Computed values

CrSnSe3 (P21/m) / r2SCAN+rVV10 / C46 -2.4 GPa
tetragonal Zn$_{3}$Ir$_{4}$Si (I4/mmm, #139) / r2SCAN / C11 410 GPa / C12 168 GPa / C13 184 GPa / C33 357 GPa / C44 116 GPa / C66 104 GPa
triclinic In$_{2}$SiSeS$_{2}$ (P-1, #2) / r2SCAN+rVV10 / C24 -1.9 GPa / C25 0.6 GPa / C26 -4.4 GPa / C34 2.7 GPa / C35 6.0 GPa / C36 1.2 GPa
monoclinic Zn$_{2}$VO$_{7}$P (Cm, #8) / r2SCAN / C11 148 GPa / C12 93.1 GPa / C13 108 GPa / C22 192 GPa / C23 119 GPa / C33 212 GPa
orthorhombic LaBaSi$_{2}$ (Cmcm, #63) / r2SCAN / C44 24.9 GPa / C55 53.6 GPa / C66 32.4 GPa
monoclinic C$_{10}$H$_{6}$N$_{2}$S$_{2}$ (C2/c, #15) / r2SCAN+rVV10 / C11 32.3 GPa / C12 6.4 GPa / C13 14.1 GPa / C22 27.2 GPa / C23 5.4 GPa / C33 21.6 GPa
tetragonal Ag$_{2}$PtSc (I4/mmm, #139) / r2SCAN / C11 181 GPa / C12 134 GPa / C13 95.5 GPa / C33 173 GPa / C44 60.4 GPa / C66 38.9 GPa
monoclinic URb$_{2}$S$_{3}$ (C2/m, #12) / r2SCAN+rVV10 / C44 19.9 GPa / C55 19.9 GPa / C66 23.6 GPa / C15 -7.0 GPa / C25 9.1 GPa / C35 2.2 GPa
orthorhombic Al$_{2}$Mn (Cmcm, #63) / r2SCAN / C44 89.3 GPa / C55 109 GPa / C66 97.4 GPa
monoclinic Sc$_{3}$Se$_{2}$S$_{2}$ (C2/m, #12) / r2SCAN / C11 103 GPa / C12 42.0 GPa / C13 36.1 GPa / C22 133 GPa / C23 26.5 GPa / C33 127 GPa
tetragonal IrRuBaSi$_{2}$ (I-4m2, #119) / r2SCAN / C11 211 GPa / C12 80.7 GPa / C13 41.2 GPa / C33 73.5 GPa / C44 58.7 GPa / C66 102 GPa
SrPdGa4 (Cmcm) / r2SCAN / C11 122 GPa / C12 34.5 GPa / C13 57.0 GPa / C22 119 GPa / C23 34.9 GPa / C33 98.0 GPa